Simulation summary

DFT-r2SCAN gives an In atom (bonded to 6 O; 3.09 Å from the defect) at an O vacancy holding one H (charge -1; as H on metal; the missing O was bonded to 3 In and 1 Zn; nearest metals Zn at 1.6 Å, In at 1.9 Å, In at 2.4 Å, In at 2.4 Å and Ga at 3.5 Å) in amorphous InGaZnO4 (remark: not checked against measurements; a learned potential made the glass; metals trap two of the electrons, and in HSE06 such forms are almost never as stable as charge +1; without the cell's charged background, about 0.2 eV higher per unit of positive charge; with the core hole its sign may differ) an In 1s XPS binding energy shift (initial-state approximation) referenced to the mean of all In sites in the defect-free film of -0.07 eV and an initial-state In 1s core-level binding energy shift relative to the same atom in the defect-free structure of -0.12 eV.